Calculated properties

DFT-PBEsol gives monoclinic Al<sub>2</sub>GaPt<sub>3</sub>Y<sub>6</sub> (space group C2) a formation energy from the elements of -0.9 eV/atom.

DFT-PBEsol predicts that La4Pt2Cu5Ag (space group Fmm2) has a shear sound speed (polycrystalline) of 1.345 km/s and a Debye temperature (elastic) of 164.6 K.